1. Sr₃SnS₄ (I4/mmm), (101) facet, terminated by a half layer of SnS, with SrS beneath, from the bulk band edges: r²SCAN+rVV10 electron affinity 3.2 eV
2. C₁₂H₈Cl₂N₄Ni (P2₁/c), (001) facet, N-terminated, with C beneath, from the bulk band edges: HSE06 hybrid DFT electron affinity 4.5 eV